DFT results

When GaAs (cubic, F-43m) is measured, the band gap is 1.35 eV.
Q: What does r2SCAN give for WZ GaAs?
A: The computed E<sub>g</sub> is 0.94 eV.

Task: estimate the HSE06 result for trigonal InSc<sub>2</sub>N<sub>3</sub> (P-3m1) (-0.5% uniaxial strain along [0001]).
Answer: computed E<sub>g</sub> 2.14 eV

Q: What does mBEEF give for monoclinic Zr<sub>3</sub>Ca<sub>2</sub>O<sub>8</sub> (C2/m)?
A: The formation enthalpy is -3.63 eV per atom.

Q: What does PBEsol give for trigonal MgCd<sub>2</sub>SeTe<sub>2</sub> (P3m1)?
A: The volume is 31.7 Å³/atom.

Task: estimate the PBEsol result for pyrite-type SiN<sub>2</sub> (+1.5% uniaxial strain along [110], other dimensions held).
Answer: lowest zone-center optical phonon frequency (negative if imaginary) 395.4 1/cm, mean electronic dielectric constant ε<sub>∞</sub> 5.633 and directionally averaged long-wavelength refractive index 2.373

Task: estimate the LDA result for hexagonal Au<sub>2</sub>Nb (P6/mmm) (at 4 GPa).
Answer: lowest zone-center optical phonon frequency (negative if imaginary) 37.33 1/cm

Q: What does PBEsol give for Ca2MgSe3 (P-3m1)?
A: The static dielectric constant κ is 13.6.

Q: What does PBEsol+U+SOC give for orthorhombic IrRuEuGe<sub>2</sub> (F222)?
A: The computed E<sub>g</sub> is 0.00 eV.

Q: What does r2SCAN give for orthorhombic Cu<sub>3</sub>Ir (Pmmm)?
A: The resistivity ρ at 300 K is 10.1 uOhm cm.

Q: What does LDA give for rhombohedral RhRbF<sub>6</sub> (R-3m)?
A: The N(E) within ~0.2 eV of E<sub>F</sub> is 0.814 states/eV per atom, the electron spin polarization in an energy window around E<sub>F</sub> is -99.79 % and the maximum local spin moment is 1.173 μ_B.

In experiments on FeBiO3 (perovskite), the saturation moment per atom is 0.01 μB (in a saturating field, 5 K, weak ferromagnetism of canted antiferromagnet, epitaxial film, SQUID magnetometry).
Task: estimate the PBEsol result for rhombohedral FeBiO<sub>3</sub> (R3c) (-1% uniaxial strain along [0001]).
Answer: magnetic moment 0.00 μB per atom

Q: What does r2SCANh give for Ca2PI (R3m)?
A: The computed E<sub>g</sub> is 2.59 eV.

Q: What does OFR2 give for L21 InPd<sub>2</sub>Zr?
A: The volume is 17.5 Å³/atom.

Task: estimate the r2SCAN result for MgGe3S2Se2 (R-3m).
Answer: lowest zone-center optical phonon frequency (negative if imaginary) -88.91 1/cm

Task: estimate the LDA result for rhombohedral Ag<sub>3</sub>Cs<sub>3</sub>Sb<sub>2</sub> (R-3m).
Answer: electron band mass 0.34 m₀

Q: What does PBEsol give for trigonal InHgCsBr<sub>6</sub> (P312)?
A: The arithmetic mean of the Voigt and Reuss shear moduli is 4.04 GPa, the Hill Young's modulus E<sub>H</sub> is 11.00 GPa, the single-crystal elastic constant C11 is 23.59 GPa, the single-crystal elastic constant C12 is 13.78 GPa and the single-crystal elastic constant C13 is 9.58 GPa.